Q: What does r2SCAN+D3(BJ)-ATM give for the S_{Se}^0 defect in PtS3SeSn (Cm) (36-atom cell, from the pure elements)?
A: The formation enthalpy is -0.26 eV.

Task: estimate the LDA result for the Pt_{Al}^0 defect (next to 1 Cu and 3 Pt) in Al4CuPt (C2/m) (36-atom cell, from the pure elements) (remark: doubtful: it includes the strain energy of another functional's geometry).
Answer: formation enthalpy 0.83 eV

Q: What does HSE give for the V_{Ba}^0 defect (next to 4 Br and 2 Ge) in Ba4Br4Ge (C2/m) (27-atom cell, from the pure elements) (remark: doubtful: it includes the strain energy of another functional's geometry)?
A: The formation enthalpy is 2.90 eV.

Q: What does GGA-PBEsol give for the V_{Ce}^0 defect in CCeMo2Si2 (P4/mmm) (24-atom cell, from the pure elements)?
A: The formation enthalpy is 5.08 eV.